crystal; symmetry; case; method; result
BeKAs; P-6m2, #187; -; DFT-r2SCAN; "lowest optical phonon at the zone centre (negative if imaginary) 109.6 cm⁻¹; mean lattice thermal conductivity at 300 K 13.34 W/(m K); lattice thermal conductivity across the c axis at 300 K 17.95 W/(m K); lattice thermal conductivity along the c axis at 300 K 4.138 W/(m K); mean lattice thermal conductivity at 300 K with a single isotope of each element 13.64 W/(m K)"
SnGe2As3; Cm, #8; -; optB88-vdW; formation energy -0.04 eV/atom
Ta2MgS6; C2/m, #12; -; MS0; calculated band gap 1.80 eV
TaCu3S3Te; R3m, #160; -; AM05; calculated band gap 1.59 eV
LiBaAs; P63/mmc; -; DFT-PBEsol; formation energy -1.00 eV/atom
GeSn2; P3m1, #156; +3% [0001] uniaxial strain; DFT-r2SCAN; "lattice constant a 4.419 Å; lattice constant c 22.50 Å; density 5.413 g/cm³; mean distance to the nearest neighbour 2.706 Å; shortest distance from Sn to its first shell of neighbours 2.691 Å; longest distance from Sn to its first shell of neighbours 2.889 Å"
HfSnO3; R3m, #160; under biaxial strain of -4.5% in the (0001) plane; DFT-PBEsol; "energy relative to the unstrained cell 54.28 meV/atom; mean in-plane stress, positive in tension -13.79 GPa"
Ga2In3N4As; R3m, #160; +2.25% [0001] uniaxial strain; DFT-HSE06; volume 16.1 Å³/atom